We ran rev-vdW-DF2 on the band of the Si-O stretch of OH bonded to Si (mixed with the bend of OH bonded to Si; motion of the slab's own bonds; the lower in wavenumber of 2 such; one mode per cell) at the reacting site after the step O-SiMe3* + SiH2Cl2 → O-SiH2Cl* + SiMe3Cl (earlier: SiMe3(NMe2) binds at O-H and loses NMe2 as HNMe2) on α-cristobalite SiO$_{2}$(101) slab bearing 4.9 single silanols (≡Si-OH) per square nanometer of surface (computational cell 1.6 nm² in area) (remark: such values missed their lab check in r2SCAN+rVV10; the product may have lower forms) and found that its band position (harmonic approximation) is 875 1/cm.